Simulation summary

Calculations on the Cu_{Mn} defect in Co3 Mn1 Se4 in #215 (1 in 4) with DFT (LDA) (remark: doubtful) yield a total spin magnetic moment of the cell of 0.000 μ_B and a largest local magnetic moment (spin contribution) of 0.000 μ_B.
With DFT (LDA), we obtain for the Sb_{P} defect (next to 3 Al and 1 In) in Al3 As2 In1 P2 in #8 (1 in 8) a theoretical largest eigenvalue gap in the neighborhood of the Fermi level of 1.445 eV and a theoretical energy gap between occupied and unoccupied states of 1.445 eV.
With DFT-PBEsol, we obtain for Al1 Ru4 Ta2 Ti1 in #123 an atomic volume of 14.6 Å³/atom.
Calculations on a (112̄0) surface slab of In1 Nb1 S2 (about 8 Å thick) with DFT-PBEsol yield a work function φ of 4.08 eV.